Relaxed structures from a DFT study of the etch step *RuF2 + *F → RuF3(g) (the Ru is an adatom, and takes F from the terrace) on RuAl(110) with 4.0 F per nm² on its terrace

They can include metastable forms and reference structures, such as a clean host or a free molecule. Learned potentials proposed many of the starting structures, and made any amorphous part.

A slab (Al32F6Ru33), relaxed in r2SCAN+rVV10 with the first 32 atoms held:
71
Lattice="11.9071 0 0 -5.9535 8.4196 0 0 0 20" pbc="T T F"
Al 1.488 0 6
Al 4.465 0 6
Al 7.442 0 6
Al 10.419 0 6
Ru 0 2.105 6
Ru 2.977 2.105 6
Ru 5.954 2.105 6
Ru 8.93 2.105 6
Al -1.488 4.21 6
Al 1.488 4.21 6
Al 4.465 4.21 6
Al 7.442 4.21 6
Ru -2.977 6.315 6
Ru 0 6.315 6
Ru 2.977 6.315 6
Ru 5.954 6.315 6
Ru 0 0 8.105
Ru 2.977 0 8.105
Ru 5.954 0 8.105
Ru 8.93 0 8.105
Al -1.488 2.105 8.105
Al 1.488 2.105 8.105
Al 4.465 2.105 8.105
Al 7.442 2.105 8.105
Ru -2.977 4.21 8.105
Ru 0 4.21 8.105
Ru 2.977 4.21 8.105
Ru 5.954 4.21 8.105
Al -4.465 6.315 8.105
Al -1.488 6.315 8.105
Al 1.488 6.315 8.105
Al 4.465 6.315 8.105
Al 4.438 0.001 10.116
Al 10.446 0.001 10.115
Al -1.536 4.224 10.128
Al 1.488 4.184 10.135
Al 4.512 4.224 10.129
Al 7.442 4.225 10.149
Al 7.442 0.026 10.153
Ru -2.973 6.324 10.173
Ru 0.037 6.309 10.247
Ru 2.94 6.309 10.247
Ru 5.95 6.324 10.173
Al -4.465 8.409 10.21
Ru -0.014 2.117 10.316
Ru 2.991 2.117 10.315
Ru 5.953 2.109 10.273
Ru 8.931 2.109 10.273
Ru -0.083 8.309 12.149
Ru 3.058 8.309 12.148
Ru 0.029 4.228 12.248
Ru 2.947 4.229 12.249
Ru -3.037 4.294 12.216
Ru 6.014 4.294 12.216
Al -1.509 6.206 12.25
Al -4.465 6.409 12.218
Al 4.487 6.206 12.25
Ru -2.838 8.332 12.25
Ru 5.815 8.333 12.25
Al 1.489 1.882 12.403
Al 7.442 1.962 12.411
Al -1.553 2.234 12.464
Al 4.529 2.235 12.461
Al 1.488 6.464 12.611
F 6.176 2.488 13.657
F 8.713 2.485 13.656
F 3.948 1.305 13.832
F 10.942 1.305 13.834
Ru 1.487 4.158 14.094
F 1.491 2.134 14.19
F 1.488 6.17 14.414

A slab (Al32F6Ru33, net moment 1.4 μB), relaxed in r2SCAN+rVV10 with the first 32 atoms held:
71
Lattice="11.9071 0 0 -5.9535 8.4196 0 0 0 20" pbc="T T F"
Al 1.488 0 6
Al 4.465 0 6
Al 7.442 0 6
Al 10.419 0 6
Ru 0 2.105 6
Ru 2.977 2.105 6
Ru 5.954 2.105 6
Ru 8.93 2.105 6
Al -1.488 4.21 6
Al 1.488 4.21 6
Al 4.465 4.21 6
Al 7.442 4.21 6
Ru -2.977 6.315 6
Ru 0 6.315 6
Ru 2.977 6.315 6
Ru 5.954 6.315 6
Ru 0 0 8.105
Ru 2.977 0 8.105
Ru 5.954 0 8.105
Ru 8.93 0 8.105
Al -1.488 2.105 8.105
Al 1.488 2.105 8.105
Al 4.465 2.105 8.105
Al 7.442 2.105 8.105
Ru -2.977 4.21 8.105
Ru 0 4.21 8.105
Ru 2.977 4.21 8.105
Ru 5.954 4.21 8.105
Al -4.465 6.315 8.105
Al -1.488 6.315 8.105
Al 1.488 6.315 8.105
Al 4.465 6.315 8.105
Al 4.399 0.026 10.104
Al 10.485 0.026 10.104
Al 7.442 0.081 10.09
Al -1.524 4.228 10.137
Al 1.488 4.204 10.14
Al 4.501 4.228 10.138
Al 7.442 4.225 10.135
Ru -2.966 6.316 10.176
Ru 5.943 6.316 10.177
Al -4.465 8.401 10.223
Ru -0.002 2.123 10.307
Ru 2.979 2.123 10.307
Ru 5.938 2.111 10.292
Ru 8.946 2.111 10.292
Ru 0.037 6.358 10.291
Ru 2.939 6.358 10.292
Ru -0.055 8.208 12.093
Ru 3.032 8.207 12.092
Ru 6.042 4.256 12.219
Ru 8.842 4.256 12.219
Al -4.465 6.405 12.213
Ru 0.032 4.206 12.255
Ru 2.943 4.207 12.255
Al -1.556 6.154 12.305
Al 4.533 6.154 12.306
Ru -2.829 8.322 12.255
Ru 5.806 8.321 12.255
Al 1.488 1.877 12.407
Al 7.442 1.9 12.398
Al -1.547 2.202 12.502
Al 4.524 2.203 12.502
Al 1.487 6.366 12.757
F 6.177 2.418 13.648
F 8.708 2.417 13.648
F 3.952 1.25 13.858
F 10.933 1.249 13.858
F 1.487 2.044 14.212
Ru 1.488 4.051 14.162
F 1.486 6.064 14.541

A slab (Al32F6Ru33), relaxed in r2SCAN+rVV10 with the first 32 atoms held:
71
Lattice="11.9071 0 0 -5.9535 8.4196 0 0 0 20" pbc="T T F"
Al 1.488 0 6
Al 4.465 0 6
Al 7.442 0 6
Al 10.419 0 6
Ru 0 2.105 6
Ru 2.977 2.105 6
Ru 5.954 2.105 6
Ru 8.93 2.105 6
Al -1.488 4.21 6
Al 1.488 4.21 6
Al 4.465 4.21 6
Al 7.442 4.21 6
Ru -2.977 6.315 6
Ru 0 6.315 6
Ru 2.977 6.315 6
Ru 5.954 6.315 6
Ru 0 0 8.105
Ru 2.977 0 8.105
Ru 5.954 0 8.105
Ru 8.93 0 8.105
Al -1.488 2.105 8.105
Al 1.488 2.105 8.105
Al 4.465 2.105 8.105
Al 7.442 2.105 8.105
Ru -2.977 4.21 8.105
Ru 0 4.21 8.105
Ru 2.977 4.21 8.105
Ru 5.954 4.21 8.105
Al -4.465 6.315 8.105
Al -1.488 6.315 8.105
Al 1.488 6.315 8.105
Al 4.465 6.315 8.105
Al 1.45 0.007 10.144
Al -1.48 4.221 10.145
Al 1.438 4.216 10.134
Al 4.441 4.206 10.118
Al 7.519 4.222 10.13
Al 1.48 8.416 10.123
Al 4.491 0.004 10.178
Ru 8.93 2.091 10.229
Ru -2.983 6.344 10.196
Ru 0 6.324 10.17
Ru 2.99 6.308 10.233
Al 4.482 8.406 10.225
Ru -0.005 2.106 10.254
Ru 2.983 2.106 10.256
Ru 5.949 2.128 10.296
Ru 5.946 6.288 10.33
Ru 5.893 4.212 12.214
Ru -2.845 4.276 12.232
Al 1.471 6.18 12.236
Al -1.463 6.422 12.242
Ru -3.023 8.38 12.171
Ru 2.784 8.391 12.235
Al 10.413 1.88 12.276
Al 1.492 2.247 12.329
Al 7.475 2.31 12.32
Ru 3.004 4.199 12.256
Ru -0.085 4.284 12.261
Ru 0.124 8.33 12.252
Ru -5.788 8.41 12.308
Al 4.452 1.891 12.449
Al 7.5 6.147 12.375
Al 4.393 6.556 12.442
F -1.461 2.916 13.697
F 7.555 1.37 13.794
F 0.949 1.474 13.81
F 6.964 6.978 13.828
Ru 4.526 4.197 14.065
F 4.565 2.158 14.25
F 4.416 6.227 14.233

A slab (Al32F6Ru33), relaxed in r2SCAN+rVV10 with the first 32 atoms held:
71
Lattice="11.9071 0 0 -5.9535 8.4196 0 0 0 20" pbc="T T F"
Al 1.488 0 6
Al 4.465 0 6
Al 7.442 0 6
Al 10.419 0 6
Ru 0 2.105 6
Ru 2.977 2.105 6
Ru 5.954 2.105 6
Ru 8.93 2.105 6
Al -1.488 4.21 6
Al 1.488 4.21 6
Al 4.465 4.21 6
Al 7.442 4.21 6
Ru -2.977 6.315 6
Ru 0 6.315 6
Ru 2.977 6.315 6
Ru 5.954 6.315 6
Ru 0 0 8.105
Ru 2.977 0 8.105
Ru 5.954 0 8.105
Ru 8.93 0 8.105
Al -1.488 2.105 8.105
Al 1.488 2.105 8.105
Al 4.465 2.105 8.105
Al 7.442 2.105 8.105
Ru -2.977 4.21 8.105
Ru 0 4.21 8.105
Ru 2.977 4.21 8.105
Ru 5.954 4.21 8.105
Al -4.465 6.315 8.105
Al -1.488 6.315 8.105
Al 1.488 6.315 8.105
Al 4.465 6.315 8.105
Al 1.451 0.007 10.144
Al -1.48 4.221 10.144
Al 1.438 4.216 10.134
Al 4.44 4.206 10.116
Al 7.519 4.222 10.13
Al 1.48 8.417 10.122
Al 4.492 0.004 10.179
Ru 8.93 2.091 10.229
Ru -2.983 6.344 10.196
Ru 0 6.324 10.17
Ru 2.99 6.308 10.233
Al 4.482 8.406 10.225
Ru -0.005 2.105 10.253
Ru 2.983 2.107 10.257
Ru 5.949 2.128 10.296
Ru 5.946 6.288 10.33
Ru 5.892 4.212 12.212
Ru -2.845 4.277 12.232
Al 1.47 6.179 12.237
Al -1.461 6.422 12.243
Ru -3.024 8.375 12.172
Ru 2.784 8.39 12.234
Al 10.413 1.879 12.277
Al 1.492 2.247 12.327
Al 7.475 2.312 12.321
Ru 3.003 4.201 12.256
Ru -0.086 4.282 12.261
Ru 0.126 8.33 12.252
Ru -5.788 8.408 12.308
Al 4.452 1.887 12.445
Al 7.499 6.145 12.378
Al 4.394 6.555 12.446
F -1.452 2.915 13.698
F 7.544 1.369 13.793
F 0.96 1.47 13.808
F 6.96 6.976 13.829
Ru 4.522 4.197 14.064
F 4.552 2.156 14.245
F 4.41 6.226 14.238

A slab (Al32F6Ru33, net moment 1.2 μB), relaxed in r2SCAN+rVV10 with the first 32 atoms held:
71
Lattice="11.9071 0 0 -5.9535 8.4196 0 0 0 22.5" pbc="T T F"
Al 1.488 0 6
Al 4.465 0 6
Al 7.442 0 6
Al 10.419 0 6
Ru 0 2.105 6
Ru 2.977 2.105 6
Ru 5.954 2.105 6
Ru 8.93 2.105 6
Al -1.488 4.21 6
Al 1.488 4.21 6
Al 4.465 4.21 6
Al 7.442 4.21 6
Ru -2.977 6.315 6
Ru 0 6.315 6
Ru 2.977 6.315 6
Ru 5.954 6.315 6
Ru 0 0 8.105
Ru 2.977 0 8.105
Ru 5.954 0 8.105
Ru 8.93 0 8.105
Al -1.488 2.105 8.105
Al 1.488 2.105 8.105
Al 4.465 2.105 8.105
Al 7.442 2.105 8.105
Ru -2.977 4.21 8.105
Ru 0 4.21 8.105
Ru 2.977 4.21 8.105
Ru 5.954 4.21 8.105
Al -4.465 6.315 8.105
Al -1.488 6.315 8.105
Al 1.488 6.315 8.105
Al 4.465 6.315 8.105
Al -1.477 4.22 10.136
Al 1.448 4.211 10.142
Al 4.406 4.188 10.097
Al 7.537 4.223 10.131
Al -4.539 8.411 10.121
Al 1.484 8.415 10.119
Ru 8.929 2.092 10.234
Ru 0.006 6.318 10.175
Ru 2.992 6.315 10.237
Ru -2.981 6.358 10.219
Al -1.421 8.415 10.151
Al 4.479 8.406 10.231
Ru -0.001 2.107 10.261
Ru 2.981 2.061 10.29
Ru 5.952 2.132 10.303
Ru 5.94 6.271 10.361
Ru 2.945 0.013 12.113
Ru 5.871 4.246 12.148
Ru -2.811 4.284 12.231
Ru 2.767 8.404 12.242
Al 10.416 1.872 12.276
Al 7.471 2.35 12.336
Ru 3.022 4.2 12.259
Ru -0.096 4.293 12.264
Al 1.473 6.183 12.251
Al -1.451 6.44 12.252
Ru -5.776 8.406 12.303
Ru 0.12 8.352 12.251
Al 1.471 2.281 12.373
Al 7.529 6.146 12.414
Al 4.482 1.944 12.489
Al 4.369 6.559 12.469
F -1.488 2.903 13.7
F 7.6 1.398 13.798
F 0.901 1.471 13.821
F -4.904 7.005 13.844
Ru 4.546 4.228 14.099
F 4.622 2.189 14.288
F 4.439 6.255 14.263

A slab (Al32F3Ru32, net moment 0.4 μB), relaxed in r2SCAN+rVV10 with the first 32 atoms held:
67
Lattice="11.9071 0 0 -5.9535 8.4196 0 0 0 22.5" pbc="T T F"
Al 1.488 0 6
Al 4.465 0 6
Al 7.442 0 6
Al 10.419 0 6
Ru 0 2.105 6
Ru 2.977 2.105 6
Ru 5.954 2.105 6
Ru 8.93 2.105 6
Al -1.488 4.21 6
Al 1.488 4.21 6
Al 4.465 4.21 6
Al 7.442 4.21 6
Ru -2.977 6.315 6
Ru 0 6.315 6
Ru 2.977 6.315 6
Ru 5.954 6.315 6
Ru 0 0 8.105
Ru 2.977 0 8.105
Ru 5.954 0 8.105
Ru 8.93 0 8.105
Al -1.488 2.105 8.105
Al 1.488 2.105 8.105
Al 4.465 2.105 8.105
Al 7.442 2.105 8.105
Ru -2.977 4.21 8.105
Ru 0 4.21 8.105
Ru 2.977 4.21 8.105
Ru 5.954 4.21 8.105
Al -4.465 6.315 8.105
Al -1.488 6.315 8.105
Al 1.488 6.315 8.105
Al 4.465 6.315 8.105
Al 4.465 4.195 10.138
Al 4.465 0.002 10.191
Ru 2.965 2.098 10.226
Ru 5.965 2.099 10.227
Al -1.488 4.212 10.16
Al 1.482 4.216 10.197
Al 7.449 4.217 10.197
Ru -2.978 6.32 10.178
Ru 0.001 6.32 10.178
Ru 2.98 6.308 10.189
Ru 5.95 6.308 10.188
Al -4.47 8.409 10.158
Al 1.493 8.409 10.157
Al 4.466 8.401 10.214
Ru 0.011 2.105 10.265
Ru 8.92 2.104 10.265
Al 1.477 6.214 12.243
Al 7.453 6.214 12.243
Al -1.488 6.443 12.233
Al 10.419 1.881 12.284
Al 4.465 2.043 12.288
Ru 3.087 4.248 12.266
Ru 5.845 4.247 12.265
Ru -2.883 4.304 12.278
Ru -0.093 4.303 12.278
Al 4.465 6.449 12.255
Ru -5.814 8.352 12.287
Ru -3.044 8.387 12.265
Ru 0.069 8.387 12.264
Ru 2.836 8.352 12.287
Al 1.519 2.3 12.372
Al 7.413 2.299 12.374
F -1.488 2.939 13.686
F 1.079 1.402 13.817
F 7.858 1.406 13.819

A slab (Al32F6Ru33, net moment 0.9 μB), relaxed in r2SCAN+rVV10 with the first 32 atoms held:
71
Lattice="11.9071 0 0 -5.9535 8.4196 0 0 0 22.5" pbc="T T F"
Al 1.488 0 6
Al 4.465 0 6
Al 7.442 0 6
Al 10.419 0 6
Ru 0 2.105 6
Ru 2.977 2.105 6
Ru 5.954 2.105 6
Ru 8.93 2.105 6
Al -1.488 4.21 6
Al 1.488 4.21 6
Al 4.465 4.21 6
Al 7.442 4.21 6
Ru -2.977 6.315 6
Ru 0 6.315 6
Ru 2.977 6.315 6
Ru 5.954 6.315 6
Ru 0 0 8.105
Ru 2.977 0 8.105
Ru 5.954 0 8.105
Ru 8.93 0 8.105
Al -1.488 2.105 8.105
Al 1.488 2.105 8.105
Al 4.465 2.105 8.105
Al 7.442 2.105 8.105
Ru -2.977 4.21 8.105
Ru 0 4.21 8.105
Ru 2.977 4.21 8.105
Ru 5.954 4.21 8.105
Al -4.465 6.315 8.105
Al -1.488 6.315 8.105
Al 1.488 6.315 8.105
Al 4.465 6.315 8.105
Al 4.475 0.008 10.12
Al 10.409 0.008 10.12
Al -1.555 4.201 10.142
Al 1.489 4.228 10.118
Al 4.532 4.201 10.142
Al 1.488 0.016 10.202
Al 7.442 0.003 10.203
Ru 5.955 2.095 10.176
Ru 8.929 2.095 10.176
Al 7.442 4.206 10.163
Ru -2.979 6.325 10.243
Ru 5.956 6.325 10.243
Ru 0.022 2.121 10.264
Ru 2.955 2.12 10.264
Ru -0.004 6.301 10.29
Ru 2.98 6.301 10.29
Ru 3.15 0.037 12.223
Ru 11.734 0.037 12.223
Al 7.441 1.977 12.236
Ru 0.054 4.168 12.228
Ru 2.923 4.168 12.229
Ru 5.826 0.089 12.253
Ru 9.057 0.09 12.253
Al -1.526 2.238 12.264
Al 4.503 2.239 12.264
Ru 6.066 4.134 12.274
Ru 8.818 4.133 12.274
Al -1.502 6.095 12.332
Al 4.478 6.095 12.332
Al -4.464 6.525 12.296
Al 1.489 6.524 12.398
Al 1.488 1.855 12.5
F 7.438 5.494 13.722
F -1.59 7.091 13.767
F 4.578 7.088 13.768
Ru 1.486 4.196 14.082
F 1.488 6.267 14.162
F 1.485 2.15 14.274
F 1.494 4.282 15.94

A slab (Al32F6Ru33, net moment 0.7 μB), relaxed in r2SCAN+rVV10 with the first 32 atoms held:
71
Lattice="11.9071 0 0 -5.9535 8.4196 0 0 0 22.5" pbc="T T F"
Al 1.488 0 6
Al 4.465 0 6
Al 7.442 0 6
Al 10.419 0 6
Ru 0 2.105 6
Ru 2.977 2.105 6
Ru 5.954 2.105 6
Ru 8.93 2.105 6
Al -1.488 4.21 6
Al 1.488 4.21 6
Al 4.465 4.21 6
Al 7.442 4.21 6
Ru -2.977 6.315 6
Ru 0 6.315 6
Ru 2.977 6.315 6
Ru 5.954 6.315 6
Ru 0 0 8.105
Ru 2.977 0 8.105
Ru 5.954 0 8.105
Ru 8.93 0 8.105
Al -1.488 2.105 8.105
Al 1.488 2.105 8.105
Al 4.465 2.105 8.105
Al 7.442 2.105 8.105
Ru -2.977 4.21 8.105
Ru 0 4.21 8.105
Ru 2.977 4.21 8.105
Ru 5.954 4.21 8.105
Al -4.465 6.315 8.105
Al -1.488 6.315 8.105
Al 1.488 6.315 8.105
Al 4.465 6.315 8.105
Al 1.478 0.004 10.122
Al -1.471 4.194 10.14
Al 1.427 4.206 10.145
Al 4.434 4.21 10.11
Al 7.526 4.21 10.138
Al 1.489 8.399 10.093
Al 4.465 0.013 10.208
Ru -0.003 2.093 10.178
Ru 2.987 2.118 10.249
Ru 8.916 2.09 10.218
Ru -0.018 6.321 10.219
Ru 2.987 6.299 10.245
Al 4.466 8.417 10.194
Ru 5.959 2.128 10.339
Ru -2.963 6.33 10.253
Ru 5.944 6.296 10.315
Ru 2.791 0.026 12.233
Al 10.425 1.977 12.247
Ru -2.786 4.186 12.239
Ru 5.876 4.195 12.186
Ru 0.207 8.404 12.218
Ru 2.831 8.393 12.206
Ru 0.113 0.088 12.251
Al 1.459 2.242 12.259
Ru -0.096 4.152 12.28
Ru 3.007 4.219 12.252
Al 7.466 6.089 12.331
Al 1.464 6.181 12.278
Al 4.404 1.87 12.45
Al 7.535 2.341 12.416
Al -1.423 6.567 12.358
Al 4.422 6.531 12.471
F 7.242 1.352 13.824
F -1.683 5.54 13.762
F -4.341 7.089 13.758
Ru 4.538 4.199 14.077
F 4.478 2.145 14.211
F 4.603 6.254 14.229
F 4.597 4.184 15.935

A slab (Al32F6Ru33, net moment 1.4 μB), relaxed in r2SCAN+rVV10 with the first 32 atoms held:
71
Lattice="11.9071 0 0 -5.9535 8.4196 0 0 0 22.5" pbc="T T F"
Al 1.488 0 6
Al 4.465 0 6
Al 7.442 0 6
Al 10.419 0 6
Ru 0 2.105 6
Ru 2.977 2.105 6
Ru 5.954 2.105 6
Ru 8.93 2.105 6
Al -1.488 4.21 6
Al 1.488 4.21 6
Al 4.465 4.21 6
Al 7.442 4.21 6
Ru -2.977 6.315 6
Ru 0 6.315 6
Ru 2.977 6.315 6
Ru 5.954 6.315 6
Ru 0 0 8.105
Ru 2.977 0 8.105
Ru 5.954 0 8.105
Ru 8.93 0 8.105
Al -1.488 2.105 8.105
Al 1.488 2.105 8.105
Al 4.465 2.105 8.105
Al 7.442 2.105 8.105
Ru -2.977 4.21 8.105
Ru 0 4.21 8.105
Ru 2.977 4.21 8.105
Ru 5.954 4.21 8.105
Al -4.465 6.315 8.105
Al -1.488 6.315 8.105
Al 1.488 6.315 8.105
Al 4.465 6.315 8.105
Al 1.463 0.012 10.147
Al 1.45 4.211 10.12
Al 7.484 4.204 10.126
Al 4.482 0.002 10.181
Ru -0.014 2.108 10.237
Ru 8.932 2.086 10.233
Al -1.484 4.214 10.162
Al 4.46 4.224 10.153
Ru -2.979 6.33 10.216
Ru -0.009 6.322 10.183
Ru 2.985 6.302 10.226
Al 1.483 8.416 10.153
Al 4.482 8.409 10.168
Ru 3.003 2.119 10.26
Ru 5.928 2.125 10.263
Ru 5.965 6.295 10.294
Ru 0.023 0.002 12.241
Ru 2.92 0.03 12.189
Ru -2.938 4.304 12.216
Ru 0 4.337 12.234
Al 1.51 6.324 12.248
Ru 2.975 8.417 12.214
Al 7.492 2.136 12.329
Al 1.435 2.152 12.317
Ru 5.959 4.127 12.261
Ru 2.938 4.151 12.262
Al -1.485 6.401 12.303
Al 4.433 6.357 12.345
Ru 0.08 8.406 12.262
Al -1.454 2.171 12.359
Al 7.439 6.224 12.387
Al 4.465 1.943 12.544
F 9.099 1.887 13.632
F -0.067 1.95 13.641
F -5.007 7.098 13.811
Ru 4.45 4.197 14.122
F 4.358 6.249 14.137
F 4.494 2.155 14.334
F 4.441 4.294 15.984
